Calculations on TaTiPtAl3 (space group P6_3mc) with EAM (force field) (remark: doubtful: it relaxed to a cell whose proportions differ from the given one's by over 8%) yield a bulk modulus of 117 GPa. With EAM (force field), we obtain for Ta8NiPt3 (space group P422) a bulk modulus of 180 GPa. With PBEsol, we obtain for Cs2ThI6 (space group P-3m1) a bulk modulus of 10 GPa. With MACE-MPA-0 (machine-learned potential), we obtain for Ti3Mn3Cr2 (space group R-3m) a bulk modulus of 178 GPa. Calculations on Ni3Fe5 (space group Cmmm) with PBEsol yield a bulk modulus of 170 GPa. Calculations on Ca3STe2 (space group P6_3/mmc) with PBEsol yield a bulk modulus of 45 GPa. Calculations on Cr3Fe (space group R-3m) with MACE-MPA-0 (machine-learned potential) yield a bulk modulus of 193 GPa. With r2SCAN, we obtain for CsBiSSe (space group R3m) a bulk modulus of 37 GPa. With r2SCAN, we obtain for NiInSn (space group F-43m) (remark: doubtful: the k-mesh, or the interpolation on it, may be too coarse) a bulk modulus of 96 GPa. With MACE-MPA-0 (machine-learned potential), we obtain for ScHfZrTi5 (space group Amm2) a bulk modulus of 105 GPa. Calculations on Co2Ni3 (space group I4/mmm) with PBEsol (remark: doubtful: it relaxed to a cell whose proportions differ from the given one's by over 8%) yield a bulk modulus of 236 GPa. Calculations on Lu6IrTe2 (space group P-62m) with MACE-MPA-0 (machine-learned potential) (remark: doubtful: the cell is unstable against strain in DFT) yield a bulk modulus of 76 GPa. With r2SCAN, we obtain for SrAu2P (space group I-4m2) a bulk modulus of 80 GPa. With SevenNet-l3i5 (machine-learned potential), we obtain for Fe10Ga5Sn (space group Immm) a bulk modulus of 132 GPa. Calculations on TaNb3N4O4 (space group C2) with SevenNet-l3i5 (machine-learned potential) yield a bulk modulus of 190 GPa. Calculations on Y6NiGe2 (space group P-62m) with PBEsol yield a bulk modulus of 67 GPa. With PBEsol, we obtain for V3MnGa2C2 (space group P3m1) a bulk modulus of 190 GPa. With PBEsol, we obtain for Hf6VCN6 (space group I4/mmm) a bulk modulus of 279 GPa. With PBEsol, we obtain for AgIn5Se8 (space group P-42m) a bulk modulus of 31 GPa. With PBEsol, we obtain for Ca4H3F5 (space group P-43m) a bulk modulus of 70 GPa. Calculations on Y2Cu2Te (space group P-6m2) with SevenNet-0 (machine-learned potential) yield a bulk modulus of 60 GPa. Calculations on CsTlTaCl6 (space group P3m1) with r2SCAN yield a bulk modulus of 13 GPa. With SevenNet-l3i5+D3(BJ) (machine-learned potential), we obtain for Cd3Hg2STe4 (space group P1) a bulk modulus of 40 GPa. With LDA, we obtain for Be4FeSi (space group F-43m) a bulk modulus of 194 GPa. Calculations on TiVFeCo (space group F-43m) with PBEsol yield a bulk modulus of 216 GPa. Calculations on Pd7Au3 (space group C2/m) with EAM (force field) yield a bulk modulus of 181 GPa. With r2SCAN, we obtain for HfZr2ZnO (space group Cmc21) a bulk modulus of 149 GPa. With PBEsol, we obtain for AgC2O2 (space group P21/c) a bulk modulus of 22 GPa. Calculations on MgHg2Zn2Te5 (space group Imm2) with SevenNet-0 (machine-learned potential) yield a bulk modulus of 36 GPa. With MACE-MPA-0 (machine-learned potential), we obtain for Ga3AlP3Sb (space group R3m) a bulk modulus of 72 GPa. Calculations on ordered AgTe0.5S0.5 (space group Cmc2_1) with PBEsol yield a bulk modulus of 57 GPa. Calculations on Ti3MoN2 (space group C2/m) with PBEsol yield a bulk modulus of 210 GPa.